DFT results

- niobium monophosphide (No. 187), pressure: 2.5 GPa: PBE DOS near E$_F$ (about ±0.2 eV) 0.257 states/eV per atom, average Fermi velocity 3.123 10⁵ m/s